Computed values

We ran DFT-r2SCAN on ZrMn5Ga7 in Imm2 and found that its principal EFG component V_zz at the Zr site is 2.17 ×10²¹ V/m², its asymmetry parameter of the electric field gradient at Zr is 0.05, its magnitude of the Zr quadrupole coupling constant is 9.25 MHz and its highest Zr NQR frequency is 2.77 MHz.

We ran DFT-r2SCAN on Rh₂TiIn in I4/mmm, no. 139 and found that its principal EFG component V_zz at the In site is -0.89 ×10²¹ V/m², its asymmetry parameter of the electric field gradient at In is 0.00, its magnitude of the In quadrupole coupling constant is 16.6 MHz and its highest In NQR frequency is 2.76 MHz.

When La₃MnInS₇ in P6₃, no. 173 is calculated with DFT-r2SCAN, the principal EFG component V_zz at the La site is 9.67 ×10²¹ V/m², the asymmetry parameter of the electric field gradient at La is 0.99, the magnitude of the La quadrupole coupling constant is 48.1 MHz, the highest La NQR frequency is 9.23 MHz, the principal EFG component V_zz at the Mn site is -0.41 ×10²¹ V/m² and the asymmetry parameter of the electric field gradient at Mn is 0.00.

When CsTc(PO4)2 in R-3 is calculated with DFT-r2SCAN, the principal EFG component V_zz at the Cs site is 6.75 ×10²¹ V/m², the asymmetry parameter of the electric field gradient at Cs is 0.00, the magnitude of the Cs quadrupole coupling constant is 0.560 MHz, the highest Cs NQR frequency is 0.120 MHz, the principal EFG component V_zz at the Tc site is 11.5 ×10²¹ V/m² and the asymmetry parameter of the electric field gradient at Tc is 0.00.

When Pd7BiP2 in I4/mmm is calculated with DFT-r2SCAN, the principal EFG component V_zz at the Bi site is 19.9 ×10²¹ V/m², the asymmetry parameter of the electric field gradient at Bi is 0.00, the magnitude of the Bi quadrupole coupling constant is 203 MHz, the highest Bi NQR frequency is 33.8 MHz, the principal EFG component V_zz at the P site is 0.78 ×10²¹ V/m² and the asymmetry parameter of the electric field gradient at P is 0.00.

When Sr2AcNbO6 in P21/c is calculated with DFT-r2SCAN, the principal EFG component V_zz at the Nb site is 2.67 ×10²¹ V/m², the asymmetry parameter of the electric field gradient at Nb is 0.98, the magnitude of the Nb quadrupole coupling constant is 20.7 MHz and the highest Nb NQR frequency is 3.16 MHz.

We ran r2SCAN+rVV10 on CaPa₂S₆ in P3̄1m, no. 162 and found that its principal EFG component V_zz at the S site is -0.81 ×10²¹ V/m², its asymmetry parameter of the electric field gradient at S is 0.39, its magnitude of the S quadrupole coupling constant is 1.35 MHz and its highest S NQR frequency is 0.693 MHz.

When Cs₃Mg₂CdF₉ in P3̄m1, no. 164 is calculated with DFT-r2SCAN, the principal EFG component V_zz at the Mg site is 0.067 ×10²¹ V/m², the asymmetry parameter of the electric field gradient at Mg is 0.00, the magnitude of the Mg quadrupole coupling constant is 0.320 MHz, the highest Mg NQR frequency is 0.096 MHz, the principal EFG component V_zz at the Cd site is -0.97 ×10²¹ V/m² and the asymmetry parameter of the electric field gradient at Cd is 0.00.

We ran DFT-r2SCAN on CaPd4Ga2 in P42/mnm and found that its principal EFG component V_zz at the Ca site is 1.19 ×10²¹ V/m², its asymmetry parameter of the electric field gradient at Ca is 0.35, its magnitude of the Ca quadrupole coupling constant is 1.18 MHz, its highest Ca NQR frequency is 0.249 MHz, its principal EFG component V_zz at the Pd site is -5.15 ×10²¹ V/m² and its asymmetry parameter of the electric field gradient at Pd is 0.35.

When KTlSiTe₂Se in C2/m, no. 12 is calculated with r2SCAN+rVV10, the principal EFG component V_zz at the Si site is -1.72 ×10²¹ V/m², the asymmetry parameter of the electric field gradient at Si is 0.88, the principal EFG component V_zz at the Se site is 24.6 ×10²¹ V/m² and the asymmetry parameter of the electric field gradient at Se is 0.05.

When Ag₄PuF₁₀ in I4/m, no. 87 is calculated with r2SCAN+U, the principal EFG component V_zz at the Ag site is -10.8 ×10²¹ V/m² and the asymmetry parameter of the electric field gradient at Ag is 0.49.

We ran r2SCAN+U on BaSr2Cu3O6 in P4/mmm and found that its principal EFG component V_zz at the Ba site is -26.8 ×10²¹ V/m², its asymmetry parameter of the electric field gradient at Ba is 0.00, its magnitude of the Ba quadrupole coupling constant is 153 MHz, its highest Ba NQR frequency is 76.4 MHz, its principal EFG component V_zz at the Sr site is 3.60 ×10²¹ V/m² and its asymmetry parameter of the electric field gradient at Sr is 0.02.

We ran DFT-r2SCAN on Ca₂AlTiSi₂O₉F in P1̄, no. 2 and found that its principal EFG component V_zz at the F site is 8.90 ×10²¹ V/m² and its asymmetry parameter of the electric field gradient at F is 0.57.

We ran DFT-r2SCAN on La₂RhPd in Amm2, no. 38 and found that its principal EFG component V_zz at the Rh site is -2.18 ×10²¹ V/m², its asymmetry parameter of the electric field gradient at Rh is 0.69, its principal EFG component V_zz at the Pd site is 6.81 ×10²¹ V/m², its asymmetry parameter of the electric field gradient at Pd is 0.06, its magnitude of the Pd quadrupole coupling constant is 109 MHz and its highest Pd NQR frequency is 32.6 MHz.

We ran DFT-r2SCAN on Mn2RhS4 in P4122 and found that its principal EFG component V_zz at the Rh site is -1.93 ×10²¹ V/m² and its asymmetry parameter of the electric field gradient at Rh is 0.17.

We ran r2SCAN+rVV10 on C₂₈H₂₆N₄O₁₀S₂ in P1̄, no. 2 and found that its principal EFG component V_zz at the S site is 16.0 ×10²¹ V/m², its asymmetry parameter of the electric field gradient at S is 0.70, its magnitude of the S quadrupole coupling constant is 26.8 MHz and its highest S NQR frequency is 14.4 MHz.

When LiSi₂O₂(AsO₄) in C2/c, no. 15 is calculated with DFT-r2SCAN, the principal EFG component V_zz at the As site is -22.3 ×10²¹ V/m², the asymmetry parameter of the electric field gradient at As is 0.13, the magnitude of the As quadrupole coupling constant is 168 MHz and the highest As NQR frequency is 84.2 MHz.

When SnBiP in C2/m, no. 12 is calculated with r2SCAN+rVV10, the principal EFG component V_zz at the Sn site is -7.13 ×10²¹ V/m², the asymmetry parameter of the electric field gradient at Sn is 0.39, the principal EFG component V_zz at the Bi site is 19.5 ×10²¹ V/m², the asymmetry parameter of the electric field gradient at Bi is 0.70, the magnitude of the Bi quadrupole coupling constant is 199 MHz and the highest Bi NQR frequency is 31.8 MHz.

We ran DFT-r2SCAN on Sc₂ZrOs₃Si₃ in Amm2, no. 38 and found that its principal EFG component V_zz at the Sc site is -1.36 ×10²¹ V/m², its asymmetry parameter of the electric field gradient at Sc is 0.94, its magnitude of the Sc quadrupole coupling constant is 7.21 MHz, its highest Sc NQR frequency is 1.40 MHz, its principal EFG component V_zz at the Zr site is -2.58 ×10²¹ V/m² and its asymmetry parameter of the electric field gradient at Zr is 0.82.

When Li₃InN₂ in Ia3̄, no. 206 is calculated with DFT-r2SCAN, the principal EFG component V_zz at the Li site is 0.21 ×10²¹ V/m², the asymmetry parameter of the electric field gradient at Li is 0.67, the magnitude of the Li quadrupole coupling constant is 0.205 MHz, the highest Li NQR frequency is 0.110 MHz, the principal EFG component V_zz at the In site is 1.69 ×10²¹ V/m² and the asymmetry parameter of the electric field gradient at In is 0.00.

We ran r2SCAN+rVV10 on Pb₂AsI in R3̄m, no. 166 and found that its principal EFG component V_zz at the Pb site is 7.29 ×10²¹ V/m², its asymmetry parameter of the electric field gradient at Pb is 0.00, its principal EFG component V_zz at the As site is -4.67 ×10²¹ V/m², its asymmetry parameter of the electric field gradient at As is 0.00, its magnitude of the As quadrupole coupling constant is 35.1 MHz and its highest As NQR frequency is 17.5 MHz.

We ran r2SCAN+rVV10 on K2GeTe3 in P-1 and found that its principal EFG component V_zz at the Ge site is 6.74 ×10²¹ V/m², its asymmetry parameter of the electric field gradient at Ge is 0.81, its magnitude of the Ge quadrupole coupling constant is 31.9 MHz and its highest Ge NQR frequency is 5.03 MHz.

We ran DFT-r2SCAN on Ti₄Ga₂CO in P3̄m1, no. 164 and found that its principal EFG component V_zz at the O site is -0.88 ×10²¹ V/m², its asymmetry parameter of the electric field gradient at O is 0.00, its magnitude of the O quadrupole coupling constant is 0.546 MHz and its highest O NQR frequency is 0.164 MHz.

When Mn₂Co₆C in Fm3̄m, no. 225 is calculated with DFT-r2SCAN, the principal EFG component V_zz at the Mn site is 0.00 ×10²¹ V/m², the principal EFG component V_zz at the Co site is -0.61 ×10²¹ V/m², the asymmetry parameter of the electric field gradient at Co is 0.00, the magnitude of the Co quadrupole coupling constant is 6.21 MHz, the highest Co NQR frequency is 1.33 MHz and the principal EFG component V_zz at the C site is 0.00 ×10²¹ V/m².

We ran DFT-r2SCAN on TaNb₃In₂C₂ in P3m1, no. 156 and found that its principal EFG component V_zz at the Ta site is 10.4 ×10²¹ V/m², its asymmetry parameter of the electric field gradient at Ta is 0.00, its magnitude of the Ta quadrupole coupling constant is 800 MHz and its highest Ta NQR frequency is 171 MHz.

When Sr₃SbAs₂ in P6̄2m, no. 189 is calculated with r2SCAN+rVV10, the principal EFG component V_zz at the Sb site is 43.9 ×10²¹ V/m², the asymmetry parameter of the electric field gradient at Sb is 0.00, the magnitude of the Sb quadrupole coupling constant is 576 MHz, the highest Sb NQR frequency is 173 MHz, the principal EFG component V_zz at the As site is 34.1 ×10²¹ V/m² and the asymmetry parameter of the electric field gradient at As is 0.00.

We ran r2SCAN+U on LiInMo₃O₈ in P3m1, no. 156 and found that its principal EFG component V_zz at the Li site is -0.159 ×10²¹ V/m², its asymmetry parameter of the electric field gradient at Li is 0.00, its magnitude of the Li quadrupole coupling constant is 0.154 MHz, its highest Li NQR frequency is 0.077 MHz, its principal EFG component V_zz at the In site is -4.52 ×10²¹ V/m² and its asymmetry parameter of the electric field gradient at In is 0.00.

When Ti₂Nb₂Ni₂C in I4̄m2, no. 119 is calculated with DFT-r2SCAN, the principal EFG component V_zz at the C site is -0.25 ×10²¹ V/m² and the asymmetry parameter of the electric field gradient at C is 0.58.

When C₂₂H₂₂N₄NiO₄ in P1̄, no. 2 is calculated with r2SCAN+rVV10, the principal EFG component V_zz at the Ni site is 3.02 ×10²¹ V/m², the asymmetry parameter of the electric field gradient at Ni is 0.56, the magnitude of the Ni quadrupole coupling constant is 11.8 MHz and the highest Ni NQR frequency is 6.21 MHz.

When Sr2RhP in R3m is calculated with r2SCAN+rVV10, the principal EFG component V_zz at the Rh site is 8.68 ×10²¹ V/m², the asymmetry parameter of the electric field gradient at Rh is 0.00, the principal EFG component V_zz at the P site is -1.10 ×10²¹ V/m² and the asymmetry parameter of the electric field gradient at P is 0.00.

When CaNiIn in Pnma, no. 62 is calculated with DFT-r2SCAN, the principal EFG component V_zz at the Ca site is 1.39 ×10²¹ V/m², the asymmetry parameter of the electric field gradient at Ca is 0.52, the magnitude of the Ca quadrupole coupling constant is 1.38 MHz, the highest Ca NQR frequency is 0.286 MHz, the principal EFG component V_zz at the Ni site is 1.57 ×10²¹ V/m² and the asymmetry parameter of the electric field gradient at Ni is 0.33.

We ran DFT-r2SCAN on LaB₂C₂ in I4/mcm, no. 140 and found that its principal EFG component V_zz at the La site is -6.79 ×10²¹ V/m², its asymmetry parameter of the electric field gradient at La is 0.00, its magnitude of the La quadrupole coupling constant is 33.8 MHz, its highest La NQR frequency is 7.25 MHz, its principal EFG component V_zz at the B site is 1.50 ×10²¹ V/m² and its asymmetry parameter of the electric field gradient at B is 0.24.